Task: estimate the hybrid DFT (HSE06) result for an O vacancy near the interface of SiO2 on Si0.75Ge0.25(001) strained to Si (2.0 Å into the amorphous SiO2 from interface 1, total charge 0, reaction: Si-Si + HF → Si-F + H-Si) (remark: one path at one site in one model; may include a change elsewhere in the stack; not checked against measurements).
Answer: energy of the initial state relative to the neutral site alone and HF in the gas -0.01 eV, energy of the transition state relative to the neutral site alone and HF in the gas 1.14 eV and energy of the final state relative to the neutral site alone and HF in the gas -1.46 eV

Q: What does r2SCAN+rVV10 give for the oxygen vacancy near the interface between a HfO2/SiO2 stack and Si0.5Ge0.5(001) strained to the silicon lattice (0.3 Å into the Si0.5Ge0.5 from interface 1, the upper (001) face of Si0.5Ge0.5 against SiO2, total charge 0, reaction: Si-Si + HF → Si-F + H-Si) (remark: one path at one site in one model; an end point may not be fully relaxed; the path dips below its start; not checked against measurements)?
A: The energy of the initial state relative to the neutral site alone and HF in the gas is 0.15 eV.